According to HSE06 on r2SCAN geometries, an O atom (bonded to 3 In; 3.05 Å from the defect) at an O vacancy (charge 0; the missing O was bonded to 3 In; nearest metals In at 1.8 Å, In at 2.0 Å, In at 2.6 Å, In at 3.5 Å and In at 3.8 Å) in amorphous In2O3 (remark: such values missed their lab check; a learned potential made the glass; the structure isn't a minimum in HSE06) has a quadrupole coupling C_Q of ¹⁷O of 6.01 MHz.